Formula  Symmetry  Case  Theory  Remark  ΔV per Be atom vs. the undoped host [Å³]
gallium(III) arsenide  F-43m  ordered substitutional alloy with Be occupying 1/8 of the Ga sites, cell formula Ga₇BeAs₈, SG F-43m, charge 0  r²SCAN  good to about 1 Å³  -12.6